1. m-Hf0.5Zr0.5O2 (010) slab in vacuum (P21/c, 3 cation layers), interleaved Hf and Zr atomic planes, adsorbate-free: PBEsol on r2SCAN+rVV10 geometries (remark: not checked against measurements; it may have no barrier to the lower form; only metastable) surface energy per unit area (mean of both faces) 2.0 J m-2, energy with respect to the bulk monoclinic (P21/c) phase 1122.1 meV per cation, magnitude of the vacuum-level step across the film 0.38 eV
2. m-ZrO2 (011) slab in vacuum (P21/c, 10 cation layers), adsorbate-free: one-shot HSE06 on r2SCAN+rVV10 orbitals and geometries (remark: not checked against measurements) surface energy per unit area (mean of both faces) 1.5 J m-2, energy with respect to the bulk monoclinic (P21/c) phase 352.1 meV per cation
3. m-HfO2 (011) slab in vacuum (P21/c, 8 cation layers), clean surface, 1×2 supercell: PBEsol on r2SCAN+rVV10 geometries (remark: not checked against measurements) surface energy per unit area (mean of both faces) 1.6 J m-2, energy with respect to the bulk monoclinic (P21/c) phase 475.2 meV per cation, magnitude of the vacuum-level step across the film 0.00 eV